Computed values

Q: What does PBEsol+SOC give for Li3SSbTe3 (space group R3m) (remark: doubtful: the gap is so narrow that the bands may be inverted)?
A: The directionally averaged hole effective mass (harmonic mean) is 1.589 mₑ.

Task: estimate the GGA-PBEsol result for GeSi3Sn2 (space group Imm2).
Answer: formation enthalpy 0.11 eV per atom